DFT results

compound; symmetry; functional; result
C3H10Br3NSn; No. 4; r²SCAN+rVV10; "mean Bader basin volume (N) 8.6 Å³; mean Bader basin volume (H) 6.0 Å³; mean Bader basin volume (Sn) 27.7 Å³; mean Bader basin volume (C) 9.5 Å³; mean Bader basin volume (Br) 39.1 Å³"
Zr5Mn4Pt; No. 123; r2SCAN meta-GGA; "mean Bader basin volume (Zr) 16.6 Å³; mean Bader basin volume (Mn) 20.2 Å³; mean Bader basin volume (Pt) 24.2 Å³"
Li3Y3ZrTe8; R-3m; r²SCAN+rVV10; "mean Bader basin volume (Li) 4.2 Å³; mean Bader basin volume (Y) 16.2 Å³; mean Bader basin volume (Zr) 15.3 Å³; mean Bader basin volume (Te) 45.8 Å³"
K3Pu2ZrSe6; No. 12; r²SCAN+rVV10; "mean Bader basin volume (K) 21.2 Å³; mean Bader basin volume (Pu) 22.1 Å³; mean Bader basin volume (Zr) 14.6 Å³; mean Bader basin volume (Se) 36.7 Å³"